{"formula": "hexagonal BaCuGe", "sg": "P63/mmc", "xc": "r²SCAN", "second-largest principal plasma energy ħω_p as a fraction of the largest": 1}
{"formula": "hexagonal KNb2S4", "sg": "P-6m2", "xc": "r²SCAN+rVV10", "remark": "only rough, in a semimetal", "second-largest principal plasma energy ħω_p as a fraction of the largest": 1}
{"formula": "half-Heusler MgPdSb", "sg": "F-43m", "xc": "r²SCAN", "second-largest principal plasma energy ħω_p as a fraction of the largest": 1, "a* − b*": 68}
{"formula": "hexagonal CdS2Ta", "sg": "P63/mmc", "xc": "r²SCAN+rVV10", "second-largest principal plasma energy ħω_p as a fraction of the largest": 1}